Simulation summary

The etch step F2(g) → F (on 1 O) + F (on 2 Zn) (F2 breaking its F-F bond) on clean a-InGaZnO4 surface (1.16 nm² surface cell) was studied in r2SCAN+rVV10 (remark: not checked against measurements; a lower product lies off this path; one patch of a glass that a learned potential made), where its reaction energy (from the separated reactants to the product) equals -2.69 eV.